First-principles data

Formula; Case; Theory; Remark; Transition-state C–H distance (reacting atoms) [Å]; Transition-state H–Ru distance (reacting atoms) [Å]; Transition-state C–Ru distance (reacting atoms) [Å]
bare (0001) face of ruthenium; "reaction HfCp(NMe2)3 → C11H22HfN3* + H* (by C-H scission; HfCp(NMe2)3 = (cyclopentadienyl)tris(dimethylamido)hafnium) at a full inhibitor layer of HCOOH (bound by HCOOH → CHO2* + ½ H2; 7.6 per nm²), less one molecule per cell,, 1.57 nm² supercell"; r2SCAN+rVV10; "an unconfirmed saddle; the inhibitors move aside, over an unknown barrier"; 1.79; 1.75; 3.48